Calculated properties

Formula, System, Functional, Remark, Initial-state Zn 1s binding-energy shift (relative to its element's mean in the defect-free film) [eV], Initial-state Zn 1s binding-energy shift (relative to the same atom without the defect) [eV]
low-density non-crystalline InGaZnO4 (mass density 4.75 g/cm³), "Zn atom (bonded to 4 O; 2.96 Å from the defect) at an O vacancy holding one H (charge -1; as H on metal; the missing O was bonded to 2 In and 1 Ga; nearest metals Ga at 1.7 Å, In at 2.6 Å, Ga at 3.2 Å, Zn at 3.3 Å and In at 3.5 Å)", DFT (r2SCAN), "not checked against measurements; a learned potential made the glass; it may ionize in a larger cell; metals trap two of the electrons, and in HSE06 such forms are almost never as stable as charge +1; without the cell's charged background, about 0.2 eV higher per unit of positive charge; with the core hole its sign may differ", -0.50, 0.06